| Formula | Space group | System | Theory | Density of states within about 0.4 eV of the Fermi level [states/eV per atom] |
|---|---|---|---|---|
| RhCuAl2 | #225 | Si-on-Al substitution (Si_{Al}), 1 in 16 | MS-B86bl | 0.357 |
| TaNbCAs | #187 | - | OFR2 | 0.339 |